DFT results

Sc4InN5 in Immm by r2SCAN → softest optical mode frequency at q = 0 (negative if unstable) 121.4 1/cm
InGaSeTe in P3m1 by rVV10 → softest optical mode frequency at q = 0 (negative if unstable) 15.83 1/cm
In3NAs2 in P3m1, -2% biaxial strain in the (10-10) plane by PET-MAD-S 1.6 (machine-learned potential) → softest optical mode frequency at q = 0 (negative if unstable) 31.98 1/cm
Y4AgZn in P4/mmm by HSE06 → softest optical mode frequency at q = 0 (negative if unstable) 54.56 1/cm
RhIr2Mg3 in P4/mmm by r2SCAN → softest optical mode frequency at q = 0 (negative if unstable) 92.36 1/cm
RbKBr2 in Fm-3m by r2SCAN → softest optical mode frequency at q = 0 (negative if unstable) 81.88 1/cm, ⟨ε∞⟩ 2.730, directionally averaged long-wavelength refractive index 1.652, refractive index difference ne − no 0.000
GePb2C2Sn in P3m1 by r2SCAN → softest optical mode frequency at q = 0 (negative if unstable) 33.51 1/cm
V4GaSn in P4/mmm, on the lattice of V4GaGe by PBEsol → softest optical mode frequency at q = 0 (negative if unstable) 129.5 1/cm
VNbWC3 in I4mm, +1.5% uniaxial strain along [100] by r2SCAN → softest optical mode frequency at q = 0 (negative if unstable) 131.6 1/cm
Pb2SeTe in P4/nmm, +2.4% biaxial strain in the (001) plane, other dimensions held by r2SCAN → softest optical mode frequency at q = 0 (negative if unstable) -63.00 1/cm
Ag2SI4 in I4/m by MACE-MPA-0 (machine-learned potential) (remark: doubtful: it relaxed to a cell whose proportions differ from the given one's by over 8%) → softest optical mode frequency at q = 0 (negative if unstable) 31.87 1/cm
AlB2-type HfB2 in P6/mmm by PET-OMAD-S (machine-learned potential) → softest optical mode frequency at q = 0 (negative if unstable) 415.9 1/cm
Nb5Cr in Cmmm by PET-OMat-S (machine-learned potential) → softest optical mode frequency at q = 0 (negative if unstable) 118.2 1/cm
BeMgZn2S4 in P-42m, -1% biaxial strain in the (100) plane by r2SCAN → softest optical mode frequency at q = 0 (negative if unstable) 94.35 1/cm, ⟨ε∞⟩ 4.891, directionally averaged long-wavelength refractive index 2.212
BeZn3STe3 in R3m by PET-MAD-S 1.6 (machine-learned potential) → softest optical mode frequency at q = 0 (negative if unstable) 66.20 1/cm
ZnCd4S2Se3 in Imm2 by PBEsol → softest optical mode frequency at q = 0 (negative if unstable) 34.14 1/cm